rhombohedral Ga₄TeSeS₂ in No. 160
functional: HSE06+D3(BJ)
incompressibility: 38 GPa

trigonal Ni-Ga-Pb compound Ni₂Ga₂Pb in No. 164
functional: PET-OMat-S (machine-learned potential)
incompressibility: 92 GPa